DFT-r2SCAN gives orthorhombic Ti$_{3}$Sc (Pmmn) a real part of the dielectric function at 633 nm of -0.95 and a dielectric loss factor ε″ at 633 nm wavelength of 26. DFT-r2SCAN gives cubic Zn$_{23}$Zr$_{6}$As (Fm$\bar{3}$m) a real part of the dielectric function at 633 nm of 2.8 and a dielectric loss factor ε″ at 633 nm wavelength of 22.